First-principles data

Task: estimate the DFT-r2SCAN result for V2MoTe6 (space group #2) (remark: doubtful).
Answer: magnetic moment 0.19 μ_B/atom

Q: What does HISS give for Ti2Br5Cl (space group #38) (cell parameters taken from Zr2Br5Cl)?
A: The magnetic moment is 0.25 μ_B/atom.

Q: What does TPSS give for InVF6 (space group #225)?
A: The magnetic moment is 0.25 μ_B/atom.

Task: estimate the LDA+SOC result for Pt4NiCu5 (space group #12).
Answer: magnetic moment 0.00 μ_B/atom

Q: What does DFT-PBEsol give for FeNiHf2O6 (space group #146)?
A: The magnetic moment is 0.60 μ_B/atom.

Task: estimate the DFT-PBEsol result for Sm2Ni2In (space group #65).
Answer: magnetic moment 2.29 μ_B/atom

Q: What does rev-vdW-DF2 give for VPt3Se6Te2 (space group #156)?
A: The magnetic moment is 0.13 μ_B/atom.

Task: estimate the DFT-r2SCAN result for TbPtP (space group F-43m).
Answer: magnetic moment 2.00 μ_B/atom

Q: What does optPBE-vdW give for Ir3Co4Pt (space group #99)?
A: The magnetic moment is 0.80 μ_B/atom.

Q: What does rev-vdW-DF2 give for Fe2C (space group #140)?
A: The magnetic moment is 1.07 μ_B/atom.
In experiments on Fe2C (ε), the saturation moment per atom is 1.15 μB.

Q: What does DFT-HSE06 give for SrCaIr2O6 (space group #12)?
A: The magnetic moment is 0.20 μ_B/atom.

Task: estimate the MVS result for EuHCl (space group P4/nmm) (+0.5% uniaxial strain along [110]).
Answer: magnetic moment 2.33 μ_B/atom